When ZnIn4Sb4S (space group R3m) is calculated with PBEsol, the E_f is -0.11 eV/atom. When Al6GaSb3As4 (space group R3m) is calculated with GAM, the E_f is 0.22 eV/atom. When RbKPdBr2Cl2 (space group P2/m) is calculated with LDA, the E_f is -1.49 eV/atom. We ran HSE06 on antiperovskite Co3MgC (remark: doubtful) and found that its E_f is 0.06 eV/atom. We ran PBEsol on Y2Pt2Ag (space group Immm) and found that its E_f is -0.93 eV/atom. We ran PBEsol on ZnPd5Al4 (space group P4/mmm) and found that its E_f is -0.84 eV/atom. When Sb3ScSe2S2Te2 (space group Cm) is calculated with LDA (remark: doubtful: it includes the strain energy of another functional's geometry), the E_f is -0.61 eV/atom. We ran MS-B86bl on LiNaAg2I4 (space group I-42m) (remark: doubtful: it includes the strain energy of another functional's geometry) and found that its E_f is -0.75 eV/atom.